Computed values

HfMoN2 (P312) was studied in r2SCAN-L, where its DOS within ~0.4 eV of E_F equals 0.332 states/eV per atom.